Computed values

- osmium ditelluride (Pnnm), (0 1 0) facet, t_film = 12.8 Å: HSEsol ionization energy 5.07 eV
- INaO₆Pd (P312), (112̄0) facet, t_film = 7.7 Å: PBEsol (remark: doubtful: the gap is so narrow that the bands may be crossed or inverted) calculated band gap 0.11 eV
- CrRh₂Te₄ (C2/m): LDA density of states within about 0.2 eV of the Fermi level 0.711 states/eV per atom, spin polarisation near the Fermi level -0.31 %, largest spin moment on one atom 2.469 μB
- ordered GaP₀.₆₂₅As₀.₃₇₅ (P3m1), Zn dopant on a Ga site (ZnGa) (site 2 of 8), sublattice concentration 1/24: HSE06 calculated widest gap near the Fermi level 1.683 eV, calculated gap between filled and empty levels 0.000 eV
- Sb6SSe3Te5 (Cm), sheet, 1 layer: HSE06+D3 calculated smallest direct gap 1.260 eV
- IrB (Pnma), (100) surface, 11.5 Å film: HSE06 density of states within about 0.2 eV of the Fermi level 0.084 states/eV per atom
- C₄Hf₅N, (100) film, parent-cubic {310} orientation, thickness of about 11 Å, with replacement of the outermost carbon by silicon: PBEsol density of states within about 0.2 eV of the Fermi level 0.213 states/eV per atom
- AgHf₂Pd₃ (P4mm): PBEsol bulk modulus 169 GPa
- beta-tungsten monoboride, (1 0 0) facet, t_film = 7.9 Å: HSE06 (remark: doubtful: it includes the strain energy of another functional's geometry) surface energy 4.04 J/m²
- MgHg4SeTe4 (Imm2): HSE06 calculated band gap 0.31 eV
- Br₆InRb₂Sc (R3̄), neutral Rb monovacancy (VRb), simulation box of 30 atoms: HSE06 mean outward shift of the defect site's first shell of neighbours 0.221 Å, largest shift of a host atom 0.491 Å
- CuSi₄Ti₄ (C2/m): mBEEF density of states within about 0.4 eV of the Fermi level 0.445 states/eV per atom
- CrMoCN (P-3m1), (11-20) surface, 4.1 Å film: HSE06 density of states within about 0.2 eV of the Fermi level 0.410 states/eV per atom
- CuIn₅ (I4/mcm): r²SCAN density of states within about 0.4 eV of the Fermi level 0.357 states/eV per atom
- BaCaCuBiO5 (P4mm), N substituting for O (4-fold site), 1 in 20: PBEsol+DMFT largest lasting moment of a d shell in the paramagnet 0.033 μB, largest instantaneous moment of a d shell 0.462 μB
- Rb2VF2Cl4 (C2/m): PBEsol largest spin moment on one atom 0.762 μB
- MoNi₅ (Cmmm), (1 0 0) facet, t_film = 7.1 Å: PBEsol work function 4.87 eV
- FeHf₅Sn₂Zr (Amm2): PBEsol formation energy -0.39 eV per atom
- Cr₆P₄Zr (P6̄m2), neutral C interstitial (Cᵢ), supercell size: 33 atoms, reference: pure elements: LDA (remark: doubtful: it includes the strain energy of another functional's geometry) formation energy 1.71 eV
- Mn2Fe3Pt2Ni3 (P4mm), (110) surface, 7.3 Å film: PBEsol (remark: not the ground state) work function 4.79 eV
- As₅Ga₆Sb (P31m), (101̄0) facet, t_film = 6.1 Å: HSE06@PBE ionization energy 5.53 eV
- CCoY (P4₂/mmc), N dopant on a C site (NC), sublattice concentration 1/8: HSE06 (remark: doubtful: it includes the strain energy of another functional's geometry) substitution energy -2.18 eV
- PPt₃Y (I4mm): PBEsol (remark: without LO-TO splitting) highest zone-center phonon 464 cm⁻¹
- β-KP₂SbSe₆, neutral Se monovacancy (VSe) (site 3 of 6), simulation box of 40 atoms: HSE06 largest shift of a host atom 0.742 Å